single Pd adatom on bare α-quartz SiO<sub>2</sub>(0001), closed by siloxane bridges by r²SCAN+rVV10 → shortest adatom–O bond length at the saddle point of the hop with the lowest activation energy 2.55 Å, Δz from the clean surface's topmost atom, at the saddle point of the hop with the lowest activation energy 1.77 Å, QTAIM (Bader) charge at the saddle point of the lowest-barrier hop 0.03 e, magnitude of the adatom's Hirshfeld magnetic moment (spin only) at the easiest hop's transition state 0.00 μB